First-principles data

Q: What does r2SCAN give for Co2 N3 Nb1 Sr1 [Cmmm, no. 65]?
A: The formation energy is -0.71 eV per atom.

Task: estimate the r2SCAN result for Ca2 O5 Y2 [Pbam, no. 55].
Answer: formation energy -3.53 eV per atom

Task: estimate the r2SCAN result for Co3 Nb5 [P4/mmm, no. 123].
Answer: formation energy -0.01 eV per atom

Q: What does r2SCAN give for Bi2 Cd2 K3 Na1 O1 [Immm, no. 71]?
A: The formation energy is -0.68 eV per atom.

Task: estimate the r2SCAN result for Ir1 Mn1 Ni1 Sc1 Y1 [P21/c, no. 14].
Answer: formation energy -0.60 eV per atom

Task: estimate the r²SCAN+rVV10 result for B1 Cs1 Pb1 Se3 [P63/mmc, no. 194].
Answer: formation energy -0.62 eV per atom

Q: What does r²SCAN+rVV10 give for Ge1 Rh2 S5 [C2, no. 5]?
A: The formation energy is -0.53 eV per atom.

Q: What does r²SCAN+rVV10 give for Al1 N1 S2 Ti1 [Pmmn, no. 59]?
A: The formation energy is -1.40 eV per atom.

Task: estimate the r2SCAN result for H30 Rh4 Ru1 Y5 [C2/m, no. 12].
Answer: formation energy -0.41 eV per atom

Task: estimate the r²SCANh result for Al1 Hf2 Ir2 Li1 Mg1 Sn1 [R3m, no. 160].
Answer: formation energy -0.83 eV per atom

Q: What does r2SCAN give for Al1 O6 Ti3 [P2/c, no. 13]?
A: The formation energy is -3.17 eV per atom.

Task: estimate the r²SCAN+rVV10 result for Bi2 Te5 W1 [P-1, no. 2].
Answer: formation energy -0.16 eV per atom